[r2SCAN] Ge2Si3C5 (P1), In_Ge center (next to 1 C), 1/8 substitution: density of states within about 0.4 eV of the Fermi energy = 0.090 states/eV per atom